{"formula": "Ag₂Na₄S₃", "sg": "#5", "xc": "r2SCAN", "density [g/cm³]": 3.23, "cohesive energy [eV/atom]": 3.03}
{"formula": "Mo₂CaB₆", "sg": "#191", "xc": "PBE", "density [g/cm³]": 5.81, "cohesive energy [eV/atom]": 6.07, "states at Fermi level [per eV per atom]": 0.46}